Relaxed structures from a DFT study of Br on O's site in Ta2O5 (C2/c)

They can include metastable forms and reference structures, such as a clean host or a free molecule. Learned potentials proposed many of the starting structures, and made any amorphous part.

A periodic cell (BrO49Ta20, charge +6, net moment 1 μB), relaxed in DD-RSH-CAM with forces of up to 0.23 eV/Å left:
70
Lattice="6.4114 -7.3006 0.0282 -7.7548 -2.4335 5.341 -5.068 -7.3006 -5.3974" pbc="T T T"
Ta -0.823 -13.515 -4.482
Br -5.033 -8.912 -4.342
O 0.889 -13.841 -3.852
Ta -3.625 -5.917 -3.825
Ta -3.574 -11.309 -3.695
O -1.774 -14.78 -3.337
O -1.781 -10.216 -3.263
O 2.095 -11.78 -2.749
O -7.225 -9.897 -2.664
O -4.135 -9.421 -2.746
O -0.892 -7.553 -2.528
O 3.146 -9.329 -2.044
O -3.343 -6.881 -1.978
O -3.173 -11.864 -1.937
Ta -7.86 -8.5 -1.468
O -6.093 -7.764 -1.362
Ta -1.502 -6.007 -1.434
Ta 1.997 -6.035 -1.394
O 0.274 -5.343 -1.418
O -6.149 -12.665 -1.285
Ta -1.534 -10.636 -1.297
O 0.289 -10.234 -1.323
Ta -4.431 -13.452 -1.167
Ta 2.086 -10.838 -1.168
Ta -4.366 -8.313 -1.013
O -2.514 -14.29 -0.674
O 4.025 -6.956 -0.74
O -9.084 -11.827 -0.635
O -2.446 -9.218 -0.56
O -2.457 -4.423 -0.645
O -5.043 -14.916 -0.163
O -4.944 -9.952 -0.169
O 1.505 -7.49 -0.178
O -4.932 -5.011 -0.053
O -1.458 -11.91 0.032
O -7.973 -9.496 0.059
O -1.364 -2.092 0.092
O -7.979 -14.228 0.24
O -1.493 -6.867 0.196
O 1.165 -2.589 0.211
O -3.999 -12.484 0.623
O 2.427 -5.223 0.638
O -10.477 -10.033 0.684
O -3.991 -7.537 0.716
O -3.895 -2.653 0.67
Ta -8.508 -6.099 1.059
O -6.852 -11.597 1.274
Ta -5.098 -10.986 1.347
Ta -8.634 -10.919 1.253
Ta -2.05 -8.311 1.335
O -6.764 -6.771 1.271
Ta -2.235 -3.751 1.29
O -0.321 -9.056 1.371
Ta 1.45 -8.364 1.416
Ta -5.076 -5.966 1.505
O -0.355 -4.28 1.476
O -3.078 -9.984 1.946
O -9.603 -7.585 1.975
O -3.178 -5.152 2.116
O -5.644 -9.457 2.445
O 0.799 -6.885 2.536
O -5.698 -4.56 2.644
O -8.5 -5.162 2.694
O -2.169 -7.485 2.945
O -4.651 -1.999 3.3
O -4.678 -6.93 3.369
Ta -2.759 -10.959 3.536
Ta -2.863 -6.025 4.04
O -1.033 -10.304 4.075
Ta -5.58 -3.431 4.09

A periodic cell (BrO49Ta20, charge +5), relaxed in DD-RSH-CAM with forces of up to 0.13 eV/Å left:
70
Lattice="6.4114 -7.3006 0.0282 -7.7548 -2.4335 5.341 -5.068 -7.3006 -5.3974" pbc="T T T"
Ta -1.243 -13.359 -4.045
Ta -3.763 -10.788 -3.889
Ta -3.172 -6.099 -3.615
O -1.834 -14.953 -3.267
O -1.807 -10.05 -3.329
O 2.09 -12.047 -2.797
O -4.326 -9.35 -2.824
O -0.781 -12.425 -2.577
O -7.236 -10.014 -2.56
O -0.83 -7.519 -2.531
O -3.313 -11.815 -2.067
O 3.137 -9.48 -2.015
O -3.265 -6.973 -1.941
Ta -1.4 -10.827 -1.498
O 0.366 -10.259 -1.354
Ta -7.883 -8.588 -1.433
O -6.115 -7.847 -1.358
Ta -4.234 -13.286 -1.322
O -6.091 -12.789 -1.333
Ta 2.155 -6.108 -1.299
O 0.428 -5.385 -1.282
Ta 2.099 -11.04 -1.233
Ta -1.303 -6.075 -1.239
Ta -4.385 -8.538 -1.136
O -8.867 -11.866 -0.661
O -2.455 -9.403 -0.663
O -2.433 -4.56 -0.66
O -2.573 -14.311 -0.624
O 4.118 -6.917 -0.555
Br -6.621 -15.698 -0.307
O -4.965 -10.058 -0.14
O -4.948 -5.167 -0.136
O 1.45 -2.69 -0.109
O -5.086 -14.946 -0.014
O 1.613 -7.511 -0.025
O -7.712 -14.408 0.134
O -1.446 -11.875 0.065
O -7.895 -9.495 0.141
O -1.466 -2.122 0.148
O -1.379 -7.074 0.23
O -10.39 -10.053 0.646
O -3.98 -2.792 0.637
O -3.978 -12.567 0.653
O -3.959 -7.66 0.662
O 2.39 -5.127 0.731
Ta -8.444 -5.993 1.08
Ta -2.131 -3.56 1.201
Ta -8.512 -10.95 1.274
Ta -2.149 -8.585 1.266
O -6.751 -6.821 1.254
O -6.768 -11.67 1.351
Ta -5 -11.046 1.424
O -0.364 -9.245 1.354
Ta -5.022 -6.134 1.417
O -0.384 -4.303 1.362
Ta 1.382 -8.591 1.462
O -3.156 -10.111 2.037
O -3.13 -5.176 2
O -9.402 -7.624 2.057
O -5.62 -9.536 2.547
O -5.613 -4.663 2.546
O 0.771 -7.099 2.642
O -2.196 -7.521 2.754
O -8.504 -5.197 2.757
O -4.648 -2.133 3.343
O -4.596 -6.976 3.36
Ta -2.816 -5.897 3.725
Ta -2.82 -11.109 3.83
O -7.427 -3.078 3.982
Ta -5.624 -3.701 4.094

A periodic cell (BrO49Ta20, charge +4, net moment 1 μB), relaxed in DD-RSH-CAM with forces of up to 0.14 eV/Å left:
70
Lattice="6.4114 -7.3006 0.0282 -7.7548 -2.4335 5.341 -5.068 -7.3006 -5.3974" pbc="T T T"
Ta -1.183 -13.261 -4.131
Ta -3.771 -10.791 -3.899
Ta -3.175 -6.065 -3.695
O -1.815 -14.935 -3.356
O -1.787 -10.018 -3.346
O 2.042 -12.111 -2.771
O -4.317 -9.329 -2.848
O -0.836 -12.434 -2.563
O -7.234 -9.972 -2.577
O -0.779 -7.506 -2.52
O -3.299 -11.757 -2.058
O 3.073 -9.507 -2.023
O -3.23 -6.967 -1.958
Ta -1.428 -10.837 -1.51
Ta -7.87 -8.505 -1.457
O 0.352 -10.276 -1.371
O -6.088 -7.798 -1.386
Ta -4.213 -13.285 -1.326
O -6.056 -12.777 -1.331
Ta 2.111 -6.161 -1.33
Ta 2.045 -11.118 -1.205
Ta -4.35 -8.47 -1.189
Ta -1.334 -6.076 -1.239
O 0.378 -5.374 -1.248
O -2.436 -14.208 -0.664
O -8.837 -11.854 -0.695
O -2.458 -9.385 -0.662
O 3.842 -7.007 -0.661
O -2.463 -4.57 -0.654
Br -6.36 -16.168 -0.349
O -4.979 -10.022 -0.215
O 1.421 -7.567 -0.078
O -4.97 -5.201 -0.107
O 1.462 -2.684 -0.114
O -4.781 -14.705 0.064
O -7.892 -14.394 0.121
O -1.407 -11.818 0.097
O -7.882 -9.464 0.099
O -1.521 -2.168 0.144
O -1.419 -7.073 0.246
O -3.918 -12.479 0.644
O -4.001 -2.811 0.649
O -10.324 -10.07 0.669
O -3.968 -7.666 0.666
O 2.328 -5.168 0.748
Ta -8.407 -5.94 1.115
O -6.749 -11.673 1.295
Ta -4.994 -10.989 1.328
Ta -8.48 -10.916 1.286
Ta -2.13 -8.618 1.256
O -6.731 -6.78 1.325
Ta -2.192 -3.646 1.282
O -0.364 -9.249 1.411
Ta 1.408 -8.566 1.44
O -0.398 -4.287 1.376
Ta -4.962 -6.16 1.488
O -3.194 -10.099 2.021
O -9.405 -7.578 2.046
O -3.148 -5.214 2.071
O -5.689 -9.53 2.478
O -5.631 -4.621 2.544
O 0.795 -7.083 2.639
O -2.186 -7.58 2.793
O -8.502 -5.093 2.769
O -4.651 -7.012 3.358
O -4.638 -2.108 3.379
Ta -3.045 -11.15 3.878
Ta -2.739 -6.114 3.904
Ta -5.435 -3.757 4.111
O -7.417 -3.055 4.122
